FeCo3Al2(110) [P4/mmm, tetragonal] by PET-MAD, on structures that it relaxed and DFT didn't (remark: on (110), next to Al, Co and Fe) -> N2 dissociation final-state energy EFS (adjacent fragments, ML potential energies and geometries) -1.59 eV